Calculated properties

formula & system & method & remark & weakening of adsorption relative to the clean surface (positive if weaker) [eV] \\
\hline
CH3O adsorbed on Rh(111) precovered with 1.3 hfac per nm² & 1.57 nm² cell, hfac: hexafluoroacetylacetonate & optB88-vdW//rev-vdW-DF2 & the same calculation in rev-vdW-DF2 missed its lab check on clean surfaces; the clean surface's cell may differ in width & -0.21 \\
MoOF4* on Si-precovered Mo(110), 10.7 Si nm⁻² & A = 1.12 nm² & rev-vdW-DF2 & this method missed its lab check on clean surfaces; it may split as it lands; it binds differently on the clean surface & 2.79 \\